DFT results

| crystal | symmetry | method | result | experimental value |
|---|---|---|---|---|
| YInTeO6 | P312, no. 149 | HSE | electronic permittivity 3.54; refractive index 1.88; birefringence 0.100; reflectance below the gap 0.093; electronic polarisability 13.0 Å³ per formula unit | - |
| La2ZrSe5 | Pnma | HSE | electronic permittivity 9.15; refractive index 3.03; birefringence 0.127; reflectance below the gap 0.253; electronic polarisability 34.6 Å³ per formula unit | - |
| Cd4Al6MoO16 | I-43m, no. 217 | HSE | electronic permittivity 2.85; refractive index 1.69; birefringence 0.000; reflectance below the gap 0.066; electronic polarisability 35.6 Å³ per formula unit | - |
| Ca2MnVO6 | P21/m, no. 11 | HSE | electronic permittivity 5.93; refractive index 2.44; birefringence 0.120; reflectance below the gap 0.175; electronic polarisability 16.2 Å³ per formula unit | - |
| Rb2PdI2Br4 | I4/mmm, no. 139 | r2SCAN and r2SCAN+rVV10 | electronic permittivity 9.98; ionic permittivity 14.8; refractive index 3.16; birefringence 2.260; reflectance below the gap 0.269; electronic polarisability 53.8 Å³ per formula unit | - |
| ZnPdTeO6 | P-31c, no. 163 | HSE | electronic permittivity 5.21; refractive index 2.28; birefringence 0.440; reflectance below the gap 0.153; electronic polarisability 14.0 Å³ per formula unit | - |
| BaCa3S4 | P63/mmc, no. 194 | HSE | electronic permittivity 4.50; refractive index 2.12; birefringence 0.041; reflectance below the gap 0.129; electronic polarisability 25.6 Å³ per formula unit | - |
| MgF2 | Pbcn, no. 60 | r²SCAN | electronic permittivity 1.97; ionic permittivity 3.44; refractive index 1.40; birefringence 0.009; reflectance below the gap 0.028; electronic polarisability 1.87 Å³ per formula unit | MgF2 (P42/mnm): refractive index 1.39 (at 500 nm, wavelength approximate), size of the birefringence 0.012 (single crystal, at 589.3 nm); MgF2 (rutile, P42/mnm): electronic permittivity 1.9 |